Computed values

SiO2 (amorphous, surface OH: 4.1 nm⁻²), band of the antisymmetric C-H stretch of CH3 bonded to Si (4 modes per cell) at the reacting site after the step O-H* + O-SiMe2(NMe2)* → (O)2SiMe2* + HNMe2 (earlier: SiMe2(NMe2)2 binds at O-H and loses NMe2 as HNMe2), supercell cross-section 1.5 nm²; r2SCAN+rVV10 (remark: such values missed their lab check in r2SCAN+rVV10; one small patch, and a learned potential made the glass; the product may have lower forms); intensity-weighted band centre (harmonic): 3112 cm^-1; anharmonic wavenumber ν̃_anh (Morse approximation): 2986 cm^-1; ν̃_harm with H replaced by ²H: 2301 cm^-1